First-principles data

r²SCAN+rVV10 run on rhombohedral NaTlO2(10-14) on a cubic ZnSe(110) substrate finished: ideal work of separation = 0.448 J/m², minimum interfacial distance = 2.01 Å, interface dipole = -1.81 eV
r²SCAN+rVV10 run on ZrSe3/ZrNCl van der Waals heterostructure finished: adhesion energy = 13.7 meV/Å², vdW gap width = 3.46 Å, interface dipole = 0.0369 eV